| formula | symmetry | system | method | remark | result |
|---|---|---|---|---|---|
| W₃B₂ | #127 | (101) face, 7.0 Å slab | HSE06 | - | work function φ 4.27 eV |
| MgZn4O5 | Immm | - | BLYP | doubtful: it includes the strain energy of another functional's geometry | formation enthalpy -1.64 eV atom⁻¹ |
| Ir₂Pt | - | film, in (010) orientation,, ≈12 Å thick, Ir → Cu substitution at the outermost Ir sites | vdW-DF-cx | - | average DOS within approximately ±0.2 eV of the Fermi level 1.301 states/eV per atom |
| HfNi₃Ge₂ | #194 | (101̄0) face, 7.0 Å slab | GAM | doubtful: it includes the strain energy of another functional's geometry | surface energy σ 1.93 J/m² |
| SnZnS₂ | #8 | ultrathin sheet, 3 monolayers | r2SCAN+D3(BJ)-ATM+SOC | doubtful | VBM depth below vacuum 6.10 eV |
| Ag5F3Br2 | C2/m | (100) surface, 10.3 Å film | PBEsol | - | calculated smallest direct gap 0.237 eV |
| Zn₂Mo₃O₈ | #186 | - | HSE06 | doubtful: it includes the strain energy of another functional's geometry | formation enthalpy -1.82 eV atom⁻¹ |
| Sc₂CoAl₈ | #123 | - | AM05 | - | average DOS within approximately ±0.4 eV of the Fermi level 0.334 states/eV per atom |
| ZrTaSnSe6 | Cm | - | rVV10 | - | cell volume per atom 25.8 A^3/atom |
| CsAgBr₃ | #139 | - | PBEsol | - | formation enthalpy -1.08 eV atom⁻¹ |
| Na₂Li₂IrO₄ | #12 | (001) face, 18.0 Å slab | r2SCAN+rVV10 | - | net magnetization 0.11 Bohr magnetons per atom |
| trirutile Ta₂VO₆ | - | Lu at the Ta position (Lu_Ta), 1 out of 8 | PBE0 | not the ground state; doubtful | calculated largest spacing between adjacent energy levels near the Fermi level 1.650 eV |
| In₅Al₃PSb₇ | #6 | Bi at the Sb position (Bi_Sb) (site 4 of 7), 1 out of 14 | r²SCAN | - | substitutional energy 0.48 eV |
| CaSc₄Pd₅ | #123 | - | PET-MAD-S 1.6 (machine-learned potential) | - | C44 32.72 GPa; polycrystalline Poisson's ratio ν (Hill average) 0.322; polycrystalline longitudinal sound velocity 4.451 km/s; transverse sound velocity vt of the polycrystalline aggregate 2.281 km/s; ΘD (elastic) 286.7 K |
| LaRuSi₂ | #11 | (010) face, 6.1 Å slab | PBEsol | - | average DOS within approximately ±0.2 eV of the Fermi level 0.636 states/eV per atom |
| K2SrBe2F8 | R-3m | Mg substituting for Be, 1 in 8 | HISS | - | calculated largest spacing between adjacent energy levels near the Fermi level 10.43 eV; calculated ε(lowest unoccupied) − ε(highest occupied) 10.43 eV |